[PBEsol on HSE06 geometries] beta-Si3N4 (P63/m), Cr on Si's site, charge 0, spin 1, about Cs symmetry, nucleus: N with 2 Si at 1.71 to 1.72 Å and 1 Cr at 1.84 Å, 1.84 Å from the atom with the most spin, mean of 2 alike: ¹⁴N isotropic hyperfine coupling constant = -3.61 MHz, dipolar hyperfine coupling T of ¹⁴N (A∥ = A_iso + 2T) = 1.04 MHz, ¹⁴N NQCC = -1.45 MHz, atomic spin population (Voronoi partitioning) = 0.047 electrons